Computed values

compound, space group, system, method, result
rhombohedral CsRb2BiF6, R3, -0.5% biaxial strain in the (0001) plane, PET-MAD-S 1.6 (machine-learned potential), volume 23 Å³/atom
cubic Ni3Al, Fm-3m, -, HSE06 hybrid DFT, lowest zone-center optical phonon frequency (negative if imaginary) 197.2 cm-1